First-principles data

transition-state theory on r2SCAN+rVV10 predicts that the reaction O-InMe2* + H2O2 → O-InMe(OMe)* + H2O (oxidant's insertion; following O-H* + InMe3 → O-InMe2* + CH4; the grafted In is bonded to one O and one OH of the surface) on α-cristobalite SiO<sub>2</sub>(101) with a single-silanol density of 4.9 nm⁻² (slab area 1.63 nm² per cell) (remark: not checked against measurements; a higher saddle may lie on the way; other bonds change too) has a log10 of the rate constant of crossing the barrier in s⁻¹ (from the adsorbed state, 300 °C) of 5.1 and a log10 of the rate constant of crossing the barrier in s⁻¹ (from the adsorbed state, 400 °C) of 6.4.